Calculated properties

According to HSE06 on r2SCAN geometries, a Zn atom (bonded to 4 O and 1 H; to 5 O without the defect; 1.93 Å from the defect) at interstitial H (charge -1; as H on metal; nearest metals Zn at 1.7 Å, Zn at 1.9 Å, In at 2.3 Å, Zn at 2.5 Å and Zn at 3.1 Å) in amorphous mixed oxide of indium, gallium and zinc in the atomic proportions 5:1:6 (remark: such values missed their lab check; a learned potential made the glass; usually not the lowest form at this charge; includes a lasting rearrangement of the glass) has a quadrupole coupling C_Q of ⁶⁷Zn of -35.4 MHz.
At the HSE06 on r2SCAN geometries level, a Zn atom (bonded to 5 O at 1.96 to 2.32 Å) in a-InZnO (In:Zn = 2:1) (defect-free, quenched sample 5) (remark: such values missed their lab check; a learned potential made the glass) shows a quadrupole coupling C_Q of ⁶⁷Zn of 24.3 MHz.
At the DFT-r2SCAN level, a Zn atom (bonded to 4 O and 1 H; to 4 O without the defect; 1.73 Å from the defect) at interstitial H (charge -1; as H on metal; nearest metals Zn at 1.6 Å, Zn at 1.7 Å, Zn at 2.0 Å, Zn at 2.7 Å and Zn at 3.4 Å) in a-GaZnO (Ga:Zn = 1:2) (remark: such values missed their lab check; a learned potential made the glass; usually not the lowest form at this charge) shows a quadrupole coupling C_Q of ⁶⁷Zn of -10.1 MHz and a field-gradient asymmetry η of 0.55.
At the DFT-r2SCAN level, a Zn atom (bonded to 4 O; 3.79 Å from the defect) (the higher in coupling of 2 such) at an O vacancy with one H 3.4 Å away (charge -1; as H on metal; the missing O was bonded to 4 Zn; the metals nearest to the vacant site are In at 1.8 Å, Zn at 1.9 Å, Zn at 1.9 Å, Zn at 2.7 Å and Zn at 3.1 Å) in a-InZnO (In:Zn = 1:3) (remark: such values missed their lab check; a learned potential made the glass; it may ionize in a larger cell; metals trap two of the electrons, and in HSE06 such forms are almost never as stable as charge +1) shows a quadrupole coupling C_Q of ⁶⁷Zn of -12.9 MHz and a field-gradient asymmetry η of 0.68.